{"formula": "RuGaF6", "sg": "No. 148", "xc": "HSE", "elastic constant C44 [GPa]": 62.17, "largest spin moment on one atom [μB]": 0.745, "Poisson's ratio (Hill average)": 0.132, "longitudinal speed of sound in a polycrystal [km/s]": 4.348, "transverse speed of sound in a polycrystal [km/s]": 2.832, "elastic Debye temperature [K]": 398.5}
{"formula": "CdYCu4", "sg": "No. 216", "xc": "HSE", "energy of formation [eV per atom]": -0.27}
{"formula": "Ca2MgNi4Al3", "sg": "No. 115", "case": "+1.6% strain along the [001] axis, no transverse cell relaxation", "xc": "GGA-PBEsol", "energy relative to the unstrained cell [meV/atom]": 1.488, "uniaxial stress, positive in tension [GPa]": 1.676}
{"formula": "C6H6N2O2Te", "sg": "No. 2", "case": "-2% (001) biaxial strain", "xc": "r2SCAN+D3(BJ)", "volume [Å³ per atom]": 11.2}
{"formula": "PbSi4", "sg": "No. 44", "xc": "r²SCAN", "energy of formation [eV per atom]": 0.22}
{"formula": "Mg2SnZn2Te5", "sg": "No. 119", "xc": "HSE", "volume [Å³ per atom]": 33.9}
{"formula": "Ta5W3", "sg": "No. 123", "case": "-2.4% strain along the [001] axis, no transverse cell relaxation", "xc": "PET-OMAD-S (machine-learned potential)", "energy relative to the unstrained cell [meV/atom]": 8.818, "uniaxial stress, positive in tension [GPa]": -7.148}
{"formula": "ordered Ga0.8Al0.2As0.2Sb0.8", "sg": "No. 44", "xc": "LDA", "remark": "doubtful: the gap is so narrow that the bands may be crossed or inverted", "calculated band gap [eV]": 0.09}
{"formula": "Sn13C", "sg": "No. 119", "case": "external pressure of 2 GPa", "xc": "GGA-PBEsol", "volume [Å³ per atom]": 30.4}
{"formula": "gallium mononitride", "sg": "No. 42", "xc": "DD-r2SCANH", "calculated band gap [eV]": 2.37, "lab value": "GaN (phase not stated): band gap 3.4 eV (direct, approximate)"}
{"formula": "Ta6CuP2", "sg": "No. 189", "xc": "LDA", "density of states within about 0.2 eV of the Fermi level [states/eV per atom]": 0.699}
{"formula": "YHf2Al4", "sg": "I4/mmm", "xc": "MACE-MPA-0 (machine-learned potential)", "volume [Å³ per atom]": 19.8}
{"formula": "NbHfB2", "sg": "No. 38", "case": "in the unit cell of NbMoB2", "xc": "SCAN", "density of states within about 0.2 eV of the Fermi level [states/eV per atom]": 0.325, "mean Fermi velocity [10⁵ m/s]": 5.486}
{"formula": "C4H12CuN2O4", "sg": "No. 14", "case": "external pressure of 1 GPa", "xc": "optB86b-vdW+U", "largest spin moment on one atom [μB]": 0.678}
{"formula": "TiNiGa", "sg": "No. 189", "xc": "WC", "calculated band gap [eV]": 0.00}
{"formula": "Ir2Ni4Al2C", "sg": "No. 123", "xc": "SCAN+rVV10", "remark": "doubtful: it includes the strain energy of another functional's geometry", "energy of formation [eV per atom]": -0.40}
{"formula": "TiMo", "sg": "No. 227", "xc": "PBEsol+SOC", "density of states within about 0.2 eV of the Fermi level [states/eV per atom]": 1.613}
{"formula": "Cs3SO4F", "sg": "No. 140", "xc": "MVS", "remark": "doubtful", "hole mass (harmonic mean over directions) [m_e]": 5.288}
{"formula": "Co7Ag", "sg": "No. 42", "xc": "r2SCAN-L", "density of states within about 0.2 eV of the Fermi level [states/eV per atom]": 0.864, "spin polarisation near the Fermi level [%]": -67.59, "largest spin moment on one atom [μB]": 1.718}
{"formula": "LaCuSb", "sg": "P63/mmc", "case": "on the lattice of LaAuSb", "xc": "HSE", "density of states within about 0.4 eV of the Fermi level [states/eV per atom]": 0.097}
{"formula": "C8H2F4S4", "sg": "No. 12", "case": "external pressure of 4.5 GPa", "xc": "HSE06+D3", "mean electron mass [electron masses]": 1.78}
{"formula": "ordered Mg0.5Hg0.5Te", "sg": "No. 15", "xc": "GGA-PBEsol", "volume [Å³ per atom]": 30.2}
{"formula": "K2TiN2", "sg": "No. 164", "case": "+1.2% (0001) biaxial strain", "xc": "PET-OMat-S (machine-learned potential)", "volume [Å³ per atom]": 19.4}
{"formula": "Hf3PtS8", "sg": "No. 164", "xc": "r2SCAN+D3(BJ)", "calculated smallest direct gap [eV]": 1.689}